Computed values

Si3H8_ads + F_ads → SiH3SiH2SiH2_ads + HF_ads on the Si-terminated tetragonal WSi2(112) surface pre-covered by 14.5 fluorine atoms per square nanometre, surface cell area 1.24 nm²
functional: harmonic transition-state theory on rev-vdW-DF2
remark: this method missed its lab check on clean surfaces' barriers; the surface itself rearranges; the layer rearranges into a lower form than its reference; the layer rearranges into a higher form than its reference, and a lower one may exist; the layer has a lower arrangement that the search missed; may include a further rebuilding of the surface
base-10 logarithm of the per-site reverse rate constant in s⁻¹ at 300 °C and unit coverages: -3.4

clean Ir(111), Cl atom (bonded to 3 Ir of the surface; one of 2 alike) of the adsorbed product of the step WCl4* → WCl3* + Cl* (earlier: WCl5 dissociates at its bond to Cl), 0.98 nm⁻² coverage
functional: r2SCAN ΔSCF on r2SCAN+rVV10 geometries
remark: its lab check passed, but had no case like this; the product may have lower forms
Cl 2p3/2 core-level binding energy relative to EF (calibrated against one experimental peak): 198.59 eV

Re(0001) with 3.8 F per nm² on its terrace, etch step *ReF4 + *F → ReF5(g) (the Re is an adatom, and takes F from the terrace), 1.05 nm² cell
functional: rev-vdW-DF2//r2SCAN+rVV10
remark: not checked against measurements; the open-shell product is less sure
reaction energy to the separated products: 3.62 eV
E_des(product): 2.77 eV
energy to desorb the gaseous product from its lowest-energy adsorbed form found: 3.31 eV

the reaction HCOOH* → COOH* + H* on Ru(0001) precovered with 1.9 (Cp) per nm², 1.59 nm² cell
functional: rev-vdW-DF2
dTS(C-H), breaking bond: 1.40 Å
imaginary frequency of the transition state (magnitude, rigid slab): 532 cm^-1
q_ads(TS), net Bader charge: -0.64 e
ZPE correction to the forward barrier: -0.12 eV